Simulation summary

TbGaO3 (Pnma) by HSE06 hybrid DFT -> absolute Raman efficiency of the dominant line above 50 cm⁻¹ at the HSE06 level 17.9 10⁻⁹ per cm and steradian, total Raman scattering efficiency above 50 cm⁻¹ (HSE06, LO modes excluded) 121.8 10⁻⁹ per cm and steradian, HSE06 area fraction of the strongest peak in the Raman spectrum 15 %, frequency of the highest optical mode at Γ calculated with the HSE06 hybrid functional, neglecting LO–TO splitting 687 cm-1